Calculated properties

According to GGA-PBEsol, indium gallium sulfide (InGaS3) (R3c) has a formation energy of -0.56 eV atom⁻¹.
At the MACE-MPA-0 (machine-learned potential) level, a (110) slab of Mg-Pt-Ag compound Mg2PtAg (P4/mmm) (6.6-Å-thick slab) shows a γ_surf of 0.95 J m-2.
According to GGA-PBE, the (010) surface of WMo3 (Immm) (8.9 Å film) has a near-Fermi-level density of states (DOS, window half-width ≈ 0.2 eV) of 0.882 states/eV per atom.
According to BLYP, In_Si in spinel magnesium orthosilicate (on 1 of 4 sublattice sites) has a total spin magnetic moment of the cell of 1 μB and a maximum site-projected spin moment of 0.175 μB.
According to PBE+D3(BJ), Sb substituting for Nb in NbWS2Se2 (P-6m2) (1 in 4) has a substitution energy of 3.89 eV.
At the rev-vdW-DF2 level, a (11-20) slab of B4 magnesia (9.9-Å-thick slab) shows a theoretical band gap of 3.09 eV. Experimentally, bulk MgO (Fm-3m) has a band gap of 7.83 eV.
At the GGA-PBE level, a (001) slab of nickel (13.9-Å-thick slab) (remark: doubtful: it includes the strain energy of another functional's geometry) shows a γ_surf of 2.27 J m-2. When Ni (Fm-3m) is measured, the mean surface energy is 1.73 J/m².
According to PET-OMat-S (machine-learned potential), the Ti-Re-Fe-Co compound TiReFeCo (P4mm) has a formation energy of -0.06 eV atom⁻¹.
According to GGA-PBE, a (10-10) film of Ta2C (about 11 Å thick) has a near-Fermi-level density of states (DOS, window half-width ≈ 0.2 eV) of 0.690 states/eV per atom.
At the r²SCAN level, B substituting for Si (site 6 of 7) in Ge3Si7 (Cm) (1 in 21) shows a theoretical largest eigenvalue gap in the neighborhood of the Fermi level of 0.809 eV and a theoretical HOMO-LUMO gap of 0.000 eV. When Si0.7Ge0.3 (alloy, amorphous) is measured, the optical gap is 1.5 eV (film, hydrogenated (a-SiGe:H), Tauc plot).
At the LAK level, scandium aluminum nitride (Sc2AlN3) (Cmcm) (remark: doubtful: it includes the strain energy of another functional's geometry) shows a formation energy of -1.70 eV atom⁻¹.
According to HSE06@PBE, a (100) slab of ordered Si0.5Ge0.5 (Pmma) (H-terminated 7.9 Å slab) has an ionization potential of 4.96 eV.
According to PET-OMat-S (machine-learned potential), neutral V_Al in Mg-Al compound MgAl2 (I4/mmm) (in the magnesium-rich limit, using a cell of 27 atoms) has a formation energy of 0.66 eV.
According to GGA-PBEsol, neutral V_Mg in magnesium metasilicate (C2/m) (30 atoms per supercell) has a total spin magnetic moment of the cell of 2 μB and a maximum site-projected spin moment of 0.489 μB.
According to PBEsol+U, a neutral Li interstitial in Ti3N2O3 (Cmcm) (48-atom cell) has a theoretical largest eigenvalue gap in the neighborhood of the Fermi level of 1.994 eV and a theoretical HOMO-LUMO gap of 0.000 eV.
According to GGA-PBEsol, full-Heusler MnNi2Sb has an a of 5.965 Å, a ρ_calc of 9.204 g/cm³, a nearest-neighbor distance averaged over all atoms of 2.583 Å and a closest atom–atom distance of 2.583 Å. In the lab, it shows a = 6.013 Å (Cu2AlMn type (L21)).